DFT results

rev-vdW-DF2 gives an ordered monolayer of the aminosilane C10H17NSi (O-H* + R-SiMe2(NMe2) → O-SiMe2R* + HNMe2, R = phenyl) on hydroxylated (0001) surface of α-Al₂O₃ with a bridging OH coverage of 15.3 per nm² (2.56 molecules per nm², 2 per cell) (remark: this kind of calculation missed its lab check) a d_SAM (top uncoated-surface atom to top adsorbate atom, excl. H) of 5.3 angstrom. rev-vdW-DF2 predicts that an ordered monolayer of the phosphonic acid C10H6F17O3P (R-PO(OH)2 → RPO3H* + H*, R = 1H,1H,2H,2H-perfluorodecyl, H* on a surface anion) on bare (101) surface of anatase TiO₂ (2.58 molecules per nm², 1 per cell) (remark: this kind of calculation missed its lab check) has a d_SAM (top uncoated-surface atom to top adsorbate atom, excl. H) of 12.0 angstrom. rev-vdW-DF2 predicts that an ordered monolayer of the phosphonic acid C18H39O3P (R-PO(OH)2 → RPO3H* + ½ H2, R = octadecyl) on clean copper (111) surface (3.64 molecules per nm², 1 per cell) (remark: this kind of calculation missed its lab check) has a d_SAM (top uncoated-surface atom to top adsorbate atom, excl. H) of 17.3 angstrom. rev-vdW-DF2 predicts that an ordered monolayer of the carboxylic acid C12H24O2 (R-COOH → RCOO* + ½ H2, R = undecyl) on clean molybdenum (110) surface (4.77 molecules per nm², 1 per cell) (remark: this kind of calculation missed its lab check; a carboxylate has bent over, and binds through its carbon too) has a d_SAM (top uncoated-surface atom to top adsorbate atom, excl. H) of 13.8 angstrom. rev-vdW-DF2 gives an ordered monolayer of the thiol C11H24S (R-SH → RS* + H*, R = undecyl, H* on a surface anion) on uncoated Cu₂O(111) substrate (3.23 molecules per nm², 1 per cell) (remark: this kind of calculation missed its lab check; a non-stoichiometric surface may be more stable; includes a rearrangement of the surface) a d_SAM (top uncoated-surface atom to top adsorbate atom, excl. H) of 10.4 angstrom. rev-vdW-DF2 predicts that an ordered monolayer of the thiol C10H5F17S (R-SH → RS* + ½ H2, R = 1H,1H,2H,2H-perfluorodecyl) on clean tungsten (110) surface (3.54 molecules per nm², 1 per cell) (remark: this kind of calculation missed its lab check) has a d_SAM (top uncoated-surface atom to top adsorbate atom, excl. H) of 14.5 angstrom. rev-vdW-DF2 gives an ordered monolayer of the thiol C12H26S (R-SH → RS* + H*, R = dodecyl, H* on a surface anion) on bare monoclinic HfO2(-111) (2.29 molecules per nm², 1 per cell) (remark: this kind of calculation missed its lab check) a d_SAM (top uncoated-surface atom to top adsorbate atom, excl. H) of 7.4 angstrom. rev-vdW-DF2 predicts that an ordered monolayer of the silanetriol C6H3F5O3Si (O-H* + R-Si(OH)3 → O-Si(OH)2R* + H2O, R = pentafluorophenyl) on SiO₂(101) (α-cristobalite, 4.9 single Si-OH/nm²) (2.45 molecules per nm², 1 per cell) (remark: this kind of calculation missed its lab check; the silanes aren't cross-linked) has a d_SAM (top uncoated-surface atom to top adsorbate atom, excl. H) of 5.2 angstrom.